4H-silicon carbide, B–Cl complex (B_C–Cl_C), 4H polytype, charge -2, on the C site with 4 Si at 1.88 to 1.90 Å and the C site with 4 Si at 1.89 Å, atom: B with 4 Si at 1.86 to 1.92 Å, part of the defect
functional: HSE06 ΔSCF on r2SCAN geometries
remark: such values missed their lab check, which had only other elements
B 1s BE shift referenced to the boron-on-silicon defect with charge -1: -3.84 eV

h-boron nitride, B–Mg complex (B_N–Mg_B), at the measured lattice, charge +3, atom: B with 3 N at 1.47 to 1.55 Å, part of the defect
functional: PBEsol ΔSCF on r2SCAN geometries
remark: such values missed their lab check, which had only other elements; less sure, as charge may have moved towards the hole
B 1s core-level shift relative to the perfect crystal: 4.30 eV